First-principles data

a-InGaZnO$_{4}$ model prepared by cooling at 270 K/ps, H atom (neighbours Zn at 1.70 Å (which has 4 O), Zn at 1.93 Å (4 O), In at 2.04 Å (5 O); nearest O at 2.71 and 2.78 Å) at an O vacancy holding one H (charge +1; as H on metal; the missing O was bonded to 2 In and 2 Zn; nearest metals Zn at 1.7 Å, Zn at 2.0 Å, In at 2.1 Å, In at 3.0 Å and In at 3.5 Å) by HSE06 on r2SCAN geometries (remark: such values missed their lab check, which had only other elements; a learned potential made the glass) => quadrupole coupling C_Q of ²H 0.046 MHz, field-gradient asymmetry η 0.83
amorphous In-Ga oxide (In:Ga = 3:1), H atom (of a hydroxyl; nearest O at 1.007 and 1.71 Å; its O has In at 2.18 Å (which has 5 O), In at 2.25 Å (5 O), In at 2.29 Å (6 O)) at interstitial H (charge +1; as a hydroxyl; nearest metals In at 2.5 Å, In at 2.7 Å, In at 2.7 Å, Ga at 2.8 Å and Ga at 2.9 Å) by HSE06 on r2SCAN geometries (remark: such values missed their lab check, which had only other elements; a learned potential made the glass; includes a lasting rearrangement of the glass) => quadrupole coupling C_Q of ²H 0.181 MHz, field-gradient asymmetry η 0.02
amorphous In-Zn oxide (In:Zn = 1:2), H atom (of a hydroxyl; nearest O at 1.004 and 1.64 Å; its O has Zn at 2.04 Å (which has 4 O), In at 2.17 Å (4 O), In at 2.35 Å (6 O)) at an O vacancy holding two H (charge +2; as one H on metal and a hydroxyl; the missing O was bonded to 2 In and 2 Zn; nearest metals Zn at 2.0 Å, In at 2.1 Å, In at 2.6 Å, Zn at 3.0 Å and Zn at 3.0 Å) by HSE06 on r2SCAN geometries (remark: such values missed their lab check, which had only other elements; a learned potential made the glass) => quadrupole coupling C_Q of ²H 0.187 MHz, field-gradient asymmetry η 0.06
amorphous In-Zn-O with In:Zn = 1:3, H atom (of a hydroxyl; nearest O at 0.989 and 1.77 Å; its O has Zn at 2.01 Å (which has 4 O), Zn at 2.23 Å (4 O), Zn at 2.32 Å (4 O), In at 2.47 Å (6 O)) at an O vacancy holding two H (charge +2; as one H on metal and a hydroxyl; the missing O was bonded to 2 In and 2 Zn; nearest metals Zn at 1.8 Å, Zn at 2.3 Å, In at 2.5 Å, In at 2.6 Å and Zn at 2.8 Å) by LAK on r2SCAN geometries (remark: such values missed their lab check, which had only other elements; a learned potential made the glass) => quadrupole coupling C_Q of ²H 0.216 MHz, field-gradient asymmetry η 0.10